Simulation summary

DFT (r2SCAN) gives Lu3CuO6 [P-1] (-1.5% uniaxial strain along [010]) an average electron effective mass of 1.65 mₑ.

DFT (PBEsol) predicts that CrGeF4 [C2/c] (remark: not the ground state; doubtful) has an average electron effective mass of 1.92 mₑ.